First-principles data

strontium bismuth oxide SrBi<sub>2</sub>O<sub>6</sub> (space group P-31m, trigonal), (0001) slab | the study of adsorption in HSE06+D4 (starting from r²SCAN's structures) (remark: at this coverage) | adsorption energy of OH by HSE06+D4 2.54 eV
Ti2Ge (space group P-62m), (11-21) surface | the study of adsorption in HSE06+D4 (starting from r²SCAN's structures) | adsorption energy of OH by HSE06+D4 -3.09 eV | adsorption energy of Cl by HSE06+D4 -3.40 eV | adsorption energy of Cl less that of OH by HSE06+D4 -0.31 eV